Simulation summary

hexagonal YZr3 (space group P63/mmc) | WC | DOS near E_F (about ±0.2 eV): 0.948 states/eV per atom